| crystal | space group | functional | result |
|---|---|---|---|
| C16H24Mn2N2O10 | P-1 | r²SCAN+rVV10 | distance to the convex hull 122 meV/atom; E_coh 4.73 eV per atom; theoretical density 1.80 g/cm^3 |
| MgBr2 | R-3m | r²SCAN+rVV10 | energy separation ΔE to the next valence band 0.07 eV |
| YPSe3S | P-1 | r²SCAN+rVV10 | magnitude of the S quadrupole coupling constant 29.4 MHz; highest ν_NQR(S) 14.7 MHz |
| KAgCoBr4 | I-4 | r²SCAN+U+rVV10 | first-neighbor distance r(Co–Br) 2.45 Å; first-neighbor distance r(Ag–Br) 2.68 Å; first-neighbor distance r(K–Br) 3.22 Å |
| AlFe2Ba3O9 | P-3m1 | r²SCAN+U | ωp 2.02 eV; Fermi velocity vF (rms) 2.21 ×10⁵ m/s; product of resistivity and mean free path 29.4 ×10⁻¹⁶ Ω m²; minimum plasma energy ħω_p 1.85 eV; maximum plasma frequency 2.10 eV; product of resistivity and electron mean free path along the most favourable axis 27.0 ×10⁻¹⁶ Ω m² |
| Au12CuMg3 | P4/mmm | r2SCAN meta-GGA | Cu 3d electron count per atom (filled states) 9.8; occupied Cu 3d band center relative to the Fermi level -2.31 eV; Au 5d electron count per atom (filled states) 9.8; occupied Au 5d band center relative to the Fermi level -4.78 eV |
| Sn3CuPt12 | P4/mmm | r2SCAN meta-GGA | D(EF) 0.66 per eV per atom |
| Al5MnY | P4/mmm | r2SCAN meta-GGA | EFG tensor eigenvalue Vzz for Y -3.11 ×10²¹ V/m²; Y-site field-gradient asymmetry parameter 0.00; EFG tensor eigenvalue Vzz for Mn 0.85 ×10²¹ V/m²; Mn-site field-gradient asymmetry parameter 0.00; magnitude of the Mn quadrupole coupling constant 6.75 MHz; highest ν_NQR(Mn) 2.03 MHz |
| BiCu2O6P | Pnma | r²SCAN+U | largest spin magnetic moment in an atom-centered sphere 0.70 μB; stabilization energy of the best altermagnetic state over the best competing magnetic state -5.0 meV per magnetic atom |
| CeCsTe2 | R-3m | HSE06 hybrid DFT | theoretical smallest valence-to-conduction band separation at the same k-point 2.34 eV |
| PdNbTiHf | P4mm | r2SCAN meta-GGA | average volume of hafnium atoms by Bader partitioning 15.7 Å^3; average volume of titanium atoms by Bader partitioning 11.9 Å^3; average volume of niobium atoms by Bader partitioning 20.8 Å^3; average volume of palladium atoms by Bader partitioning 22.2 Å^3 |
| Pt9RhNi2 | P4/mmm | r2SCAN meta-GGA | heat of formation -0.07 eV per atom |
| HfRu3C | Pm-3m | r2SCAN meta-GGA | density of states at the Fermi energy including spin-orbit interaction 0.26 per eV per atom; E_coh (SOC) 6.78 eV per atom |
| HgMnSe2 | P3m1 | HSE06 hybrid DFT | theoretical Eg 0.08 eV |
| VNbS4 | Cmm2 | r²SCAN+rVV10 | first-neighbor distance r(V–S) 2.39 Å; first-neighbor distance r(Nb–S) 2.44 Å |
| AuMg3Ca4 | P4/mmm | r2SCAN meta-GGA | elastic stiffness C11 50.2 GPa; elastic stiffness C12 20.1 GPa; elastic stiffness C13 26.9 GPa; elastic stiffness C33 32.2 GPa; elastic stiffness C44 28.4 GPa; elastic stiffness C66 13.8 GPa |